Calculated properties

Q: What does r²SCAN ΔSCF on r²SCAN+rVV10 geometries give for an O atom (in a molecule with no bond to the surface; bonded to H and C; donating an H bond to O) of intact adsorbed CF3COOH on amorphous Al2O3 with 7.2 OH groups/nm² (adsorption density 0.90 nm⁻²) (remark: its lab check passed, but had no case like this; one small patch, and a learned potential made the glass; the surface is metastable, as it has a lower form; at best metastable, as a reacted form is lower)?
A: The O 1s core-level binding energy (CLBE, from the surface's pre-adsorption vacuum level, aligned to one measured peak) is 538.53 eV, the binding energy offset of the oxygen 1s photoemission peak from the substrate's own peak is 2.50 eV, the initial-state contribution to the O 1s core-level shift relative to the substrate peak is 1.82 eV and the O 1s final-state shift vs. the substrate line is 0.68 eV.

Task: estimate the r²SCAN ΔSCF on r²SCAN+rVV10 geometries result for an O atom (in C5H7O2; bonded to C, and to Si of the surface; O-C 1.27 Å, O-surface Si 1.92 Å) of reacted acetylacetone (enol) (split into C5H7O2 (on Si) and H (on O)) on dried amorphous SiO2, with strained, exposed Si and 1.4 free OH per nm² (coverage 0.69 per nm²) (remark: its lab check passed, but had no case like this; one small patch, and a learned potential made the glass; the surface is metastable, as it has a lower form; other products may be lower).
Answer: O 1s core-level binding energy (CLBE, from the surface's pre-adsorption vacuum level, aligned to one measured peak) 538.46 eV, binding energy offset of the oxygen 1s photoemission peak from the substrate's own peak 0.29 eV, initial-state contribution to the O 1s core-level shift relative to the substrate peak 0.94 eV and O 1s final-state shift vs. the substrate line -0.65 eV

Q: What does PBEsol ΔSCF on r²SCAN geometries give for an O atom (bonded to 1 Si at 1.61 Å and 1 Ta at 2.02 Å with an angle of 132°; 2.1 Å into the amorphous SiO2 from the electrode's outer plane) in a stack of sandwich of non-crystalline SiO2 between TaN(001) slabs (oxygen content raised by 4.0 atoms per nm²) (remark: atoms' shifts narrowly missed their lab check; one small model of the interface; the oxide's binding energies are probably too high)?
A: The O 1s CEBE (zero at E_F, scale calibrated to one measured line) is 531.03 eV.

Q: What does r²SCAN ΔSCF on r²SCAN+rVV10 geometries give for an O atom (in C2H6GaO; bonded to H and Ga, and to Zn of the surface) of the adsorbed product of the step O-GaEt2* + H2O → O-GaEt(OH)* + C2H6 (earlier: GaEt3 binds at O-H and loses Et as C2H6) on (0001) face of wurtzite-structure ZnO after hydroxylation, carrying 5.6 OH bridges per nm² (adsorption density 0.92 nm⁻²) (remark: its lab check passed, but had no case like this; the slab has an unscreened polarization field; the slab's own field lowers the top's lines by roughly 0.2 eV against the substrate's; the product may have lower forms)?
A: The O 1s core-level binding energy (CLBE, from the surface's pre-adsorption vacuum level, aligned to one measured peak) is 534.99 eV, the binding energy offset of the oxygen 1s photoemission peak from the substrate's own peak is 1.71 eV and the initial-state contribution to the O 1s core-level shift relative to the substrate peak is 0.52 eV.

Q: What does r²SCAN ΔSCF on r²SCAN+rVV10 geometries give for an O atom (bonded to S) of intact adsorbed MeSO3H on clean TiN(100) (adsorption density 0.86 nm⁻²) (remark: its lab check passed, but had no case like this; at best metastable, as a reacted form is lower; the hole is probably overscreened in this small cell; a charge-transfer final state, so the main line may lie higher)?
A: The oxygen 1s electron binding energy below the Fermi level after calibration against a single experimental peak is 534.11 eV.

Task: estimate the RPBE ΔSCF on r²SCAN+rVV10 geometries result for an O atom (bonded to H and Si) of gaseous silanol (SiH3(OH)) (molecule in isolation).
Answer: O 1s core-electron binding energy (CEBE) relative to vacuum after calibration to a single measured line 538.92 eV and ΔBE(O 1s) vs. gas-phase H2O (reference O bonded to 2 H) -0.98 eV

Q: What does HSE06 ΔSCF on r²SCAN+rVV10 geometries give for an O atom (bonded to C) of intact adsorbed CO on bare a-InGaZnO4 (adsorption density 0.86 nm⁻²) (remark: its lab check passed, but had no case like this; one small patch, and a learned potential made the glass; a bond of the surface opens)?
A: The O 1s core-level binding energy (CLBE, from the surface's pre-adsorption vacuum level, aligned to one measured peak) is 536.52 eV and the binding energy offset of the oxygen 1s photoemission peak from the substrate's own peak is 0.47 eV.

Task: estimate the RPBE ΔSCF on r²SCAN+rVV10 geometries result for a surface O atom (bonded to 3 Ru, and to Ta of the adsorbate; 0.1 Å above the adsorbate-free surface's top heavy atom) beside intact adsorbed TaF5 on Ru(0001), with a quarter layer of O in hcp hollows (2×2) (coverage 0.99 per nm²) (remark: its lab check passed, but had no case like this).
Answer: oxygen 1s electron binding energy below the Fermi level after calibration against a single experimental peak 530.64 eV

Q: What does HSE06 ΔSCF on r²SCAN+rVV10 geometries give for an O atom (in C8H8O2Ru; bonded to C) of the adsorbed product of the step Ru(chd)(CO)3 → Ru(chd)(CO)2* + CO (chd = 1,3-cyclohexadiene) on (-111)-oriented monoclinic HfO2 after surface hydroxylation (2.3 × 10¹⁴ terminal and 2.3 × 10¹⁴ bridging OH groups/cm²) (adsorption density 0.76 nm⁻²) (remark: its lab check passed, but had no case like this; the product may have lower forms)?
A: The O 1s core-level binding energy (CLBE, from the surface's pre-adsorption vacuum level, aligned to one measured peak) is 538.27 eV and the binding energy offset of the oxygen 1s photoemission peak from the substrate's own peak is 3.07 eV.

Task: estimate the r²SCAN ΔSCF on r²SCAN+rVV10 geometries result for an O atom (bonded to S, and to Mo of the surface; one of 2 alike) of intact adsorbed MeSO3H on clean (110) surface of molybdenum (adsorption density 0.89 nm⁻²) (remark: its lab check passed, but had no case like this; at best metastable, as a reacted form is lower).
Answer: oxygen 1s electron binding energy below the Fermi level after calibration against a single experimental peak 533.16 eV

Task: estimate the PBEsol ΔSCF on r²SCAN+rVV10 geometries result for an O atom (bonded to H and C, and to Rh of the surface) of intact adsorbed MeOH on clean (111) surface of rhodium (adsorption density 1.01 nm⁻²).
Answer: oxygen 1s electron binding energy below the Fermi level after calibration against a single experimental peak 532.93 eV

Q: What does r²SCAN ΔSCF give for the mean line of the regular O atoms 3 to 5.5 Å from the metal in the amorphous HfO2 in a stack of a-HfO2 with Ru(0001) top and bottom electrodes (remark: one small model of the interface; the stack has a lower, rebuilt form; the oxide's binding energies are probably too high)?
A: The O 1s CEBE (zero at E_F, scale calibrated to one measured line) is 530.32 eV.

Q: What does HSE06 ΔSCF on r²SCAN+rVV10 geometries give for an O atom (in CH3O3S; bonded to S, and to 3 Mg of the surface) of the adsorbed product of the step OH* + MeSO3H → O3SMe* + H2O on hydroxyl-terminated MgO(111) with 13.1 bridging OH groups per square nanometer (adsorption density 1.09 nm⁻²) (remark: its lab check passed, but had no case like this; the product may have lower forms)?
A: The O 1s core-level binding energy (CLBE, from the surface's pre-adsorption vacuum level, aligned to one measured peak) is 535.42 eV and the binding energy offset of the oxygen 1s photoemission peak from the substrate's own peak is 3.33 eV.

Q: What does PBEsol ΔSCF on r²SCAN+rVV10 geometries give for an O atom (bonded to C, and to Al of the surface; one of 2 alike) of intact adsorbed CO2 on clean NiAl(110) (adsorption density 1.08 nm⁻²) (remark: its lab check passed, but had no case like this; at best metastable, as a reacted form is lower)?
A: The oxygen 1s electron binding energy below the Fermi level after calibration against a single experimental peak is 531.23 eV.

Task: estimate the r²SCAN ΔSCF on r²SCAN+rVV10 geometries result for an O atom (bonded to N, and to Ti of the surface) of intact adsorbed N2O on clean (001) face of TiSi2 in the C54 structure (adsorption density 0.64 nm⁻²) (remark: its lab check passed, but had no case like this; the thin slab distorts; the surface is metastable, as it has a lower form; at best metastable, as a reacted form is lower).
Answer: oxygen 1s electron binding energy below the Fermi level after calibration against a single experimental peak 531.07 eV

Task: estimate the HSE06 ΔSCF on r²SCAN+rVV10 geometries result for a surface O atom (bonded to 2 In, and to Hf of the adsorbate; 0.3 Å below the adsorbate-free surface's top heavy atom) beside the adsorbed product of the step O-H* + HfCl4 → O-HfCl3* + HCl on hydroxylated cubic bixbyite In2O3(111) (3.4 bridging OH/nm²) (adsorption density 0.56 nm⁻²) (remark: its lab check passed, but had no case like this; the product may have lower forms).
Answer: O 1s core-level binding energy (CLBE, from the surface's pre-adsorption vacuum level, aligned to one measured peak) 534.71 eV and binding energy offset of the oxygen 1s photoemission peak from the substrate's own peak 0.88 eV

Task: estimate the r²SCAN ΔSCF on r²SCAN+rVV10 geometries result for a surface O atom (bonded to H and Ga, and to Hf of the adsorbate; accepting an H bond from O; 0.7 Å below the adsorbate-free surface's top heavy atom) beside the adsorbed product of the step O-H* + Hf(NMe2)4 → O-Hf(NMe2)3* + HNMe2 on hydroxylated β-Ga2O3(010) surface with 5.8 terminal and 5.8 bridging OH groups per nm² (adsorption density 0.73 nm⁻²) (remark: its lab check passed, but had no case like this; the product may have lower forms).
Answer: O 1s core-level binding energy (CLBE, from the surface's pre-adsorption vacuum level, aligned to one measured peak) 536.37 eV, binding energy offset of the oxygen 1s photoemission peak from the substrate's own peak 0.63 eV, initial-state contribution to the O 1s core-level shift relative to the substrate peak -0.01 eV and O 1s final-state shift vs. the substrate line 0.64 eV

Task: estimate the PBEsol ΔSCF on r²SCAN+rVV10 geometries result for an O atom (in C4H12HfO4; bonded to C and Hf, and to Si of the surface) of reacted Hf(OMe)4 (inserted into a surface Ge-Si bond) on Si0.5Ge0.5(100)-(2×1), with one H on each dimer atom (coverage 0.82 per nm²) (remark: its lab check passed, but had no case like this; one random arrangement of the alloy; other products may be lower).
Answer: O 1s core-level binding energy (CLBE, from the surface's pre-adsorption vacuum level, aligned to one measured peak) 537.68 eV

Task: estimate the LAK ΔSCF on r²SCAN geometries result for an added O atom (bonded to 1 Ti at 2.02 Å and 2 Hf at 2.08 to 2.09 Å; 2.0 Å into the amorphous HfO2 from the electrode's outer plane) at interstitial O (2.0 Å into the amorphous HfO2 from the electrode's outer plane) in a stack of metal-insulator-metal stack of amorphous HfO2 and amorphous SiO2 with TiN(001) electrodes (oxygen excess of 1.7 nm⁻²) (remark: atoms' shifts narrowly missed their lab check; one small model of the interface; includes a wider rearrangement of the stack; atoms move off their sites; the oxide's binding energies are probably too high).
Answer: O 1s CEBE (zero at E_F, scale calibrated to one measured line) 530.63 eV

Q: What does r²SCAN ΔSCF on r²SCAN+rVV10 geometries give for an O atom (bonded to C, and to Si of the surface) of intact adsorbed acetic acid on bare (010) surface of NiSi (space group Pnma, b < a and b < c) (adsorption density 0.89 nm⁻²) (remark: its lab check passed, but had no case like this; the thin slab distorts; the surface is metastable, as it has a lower form; at best metastable, as a reacted form is lower)?
A: The oxygen 1s electron binding energy below the Fermi level after calibration against a single experimental peak is 531.61 eV.

Q: What does r²SCAN ΔSCF on r²SCAN+rVV10 geometries give for a surface O atom (bonded to Si, and to Hf of the adsorbate; accepting an H bond from N; level with the adsorbate-free surface's top heavy atom) beside intact adsorbed HfCl4 on β-Si3N4(0001) slab terminated by 6.0 OH and 6.0 NH per square nanometer of surface (adsorption density 0.67 nm⁻²) (remark: its lab check passed, but had no case like this; the surface is metastable, as it has a lower form; a bond of the surface opens)?
A: The O 1s core-level binding energy (CLBE, from the surface's pre-adsorption vacuum level, aligned to one measured peak) is 537.00 eV.

Q: What does RPBE ΔSCF on r²SCAN+rVV10 geometries give for an O atom (bonded to 2 H, and to Ir of the surface) of intact adsorbed H2O on clean (111) surface of iridium (adsorption density 0.98 nm⁻²)?
A: The oxygen 1s electron binding energy below the Fermi level after calibration against a single experimental peak is 533.09 eV.

Q: What does HSE06 ΔSCF on r²SCAN+rVV10 geometries give for an O atom (in C9H17N2O3Zr; bonded to 2 O) of the adsorbed product of the step O-Zr(C5H5)(NMe2)2* + O3 → O-Zr(NMe2)2(C5H5O3)* (earlier: ZrCp(NMe2)3 binds at O-H and loses NMe2 as HNMe2) on hydroxylated monoclinic ZrO2(-111) surface (4.5 bridging OH/nm²) (adsorption density 0.75 nm⁻²) (remark: its lab check passed, but had no case like this; the product may have lower forms; less sure, as electrons probably drifted into a level that the hole pulls down)?
A: The O 1s core-level binding energy (CLBE, from the surface's pre-adsorption vacuum level, aligned to one measured peak) is 539.38 eV and the binding energy offset of the oxygen 1s photoemission peak from the substrate's own peak is 4.74 eV.

Task: estimate the PBEsol ΔSCF on r²SCAN geometries result for an O atom (bonded to 1 Ta at 1.88 Å and 1 Hf at 2.04 Å with an angle of 109°; 1.8 Å into the amorphous HfO2 from the electrode's outer plane) in a stack of amorphous HfO2 between TaN(001) electrodes with 4.8 more O per nm² (remark: atoms' shifts narrowly missed their lab check; one small model of the interface; the stack has a lower, rebuilt form; the oxide's binding energies are probably too high).
Answer: O 1s CEBE (zero at E_F, scale calibrated to one measured line) 530.09 eV